DFT results

FeSi-type ruthenium monosilicide ((111) plane strained biaxially by -0.75%) was studied in PBEsol, where its V/N equals 13 Å^3/atom. MoSi₂C₃ (Cmc2₁, #36) was studied in PET-OMat-S (machine-learned potential), where its V/N equals 11 Å^3/atom.